Simulation summary

formula  space group  system  theory  result
Al1 Cu3 Ni4  Pmm2  neutral missing copper atom (site 3 of 3), 32-atom cell, μi = μi(pure element)  r²SCAN  energy of formation 1.41 eV
I4 N4 Th3 Zr1  I4mm  -  SevenNet-l3i5+D3(BJ) (machine-learned potential)  E_f -1.90 eV per atom
ordered W0.5Mo0.5STe  Pm  -  r2SCAN+D3(BJ)  strong-absorption edge at α = 10 × 10⁴ cm⁻¹ 1.592 eV; reflectance (589 nm) 41.94 %; index of refraction n for 589 nm light 4.351; extinction coefficient at 589 nm 1.159; index of refraction n for 193 nm light 1.613; extinction coefficient at 193 nm 2.163
Hg1 Pb2 Se3 Sn1 Te1  Pm  -  PET-MAD-S 1.6 (machine-learned potential)  E_f -0.43 eV per atom